Computed values

According to transition-state theory on optB88-vdW//r2SCAN+rVV10, the reaction Ru(dmpd)2 → C14H21Ru* + H* (by C-H scission; Ru(dmpd)2 = bis(2,4-dimethylpentadienyl)ruthenium) at a full inhibitor layer of (dimethylamino)trimethylsilane (bound by SiMe3(NMe2) → SiC5H14N* + ½ H2; 1.9 per nm²) on bare Ru(0001) (1.57 nm² cell, gas at 10 Pa) (remark: not checked against measurements; an unconfirmed saddle; the inhibitors move aside, over an unknown barrier; with estimated vibrations) has an Arrhenius activation energy E_a with the adsorbed state as initial state, T = 250 °C of 1.08 eV, a log10[k(250 °C)/s⁻¹] for the adsorbed precursor state reacting of 2.0, a log10 of the backward rate constant (s⁻¹) at 250 °C of 4.9 and a log10 of the reactive sticking probability at 250 °C of -12.0. At the transition-state theory on optB88-vdW//r2SCAN+rVV10 level, the reaction O-H* + SiMe2Cl2 → O-SiMe2Cl* + HCl (SiMe2Cl2 = dichlorodimethylsilane) on amorphous SiO2 with 4.1 OH/nm² (1.45 nm² periodic slab, gas held at 10 Pa) (remark: r2SCAN+rVV10 missed its lab check on sticking probabilities; one patch of a glass that a learned potential made; the adsorbed and transition states count from slightly different forms of the surface; the reference surface relaxed to a lower form; the slab has a lower form) shows an Arrhenius activation energy E_a with the adsorbed state as initial state, T = 250 °C of 1.12 eV and a log10[k(250 °C)/s⁻¹] for the adsorbed precursor state reacting of 0.4.